Simulation summary

When LiNaAl2S4 (I-4) is calculated with DFT (PBEsol), the static dielectric constant is 7.2.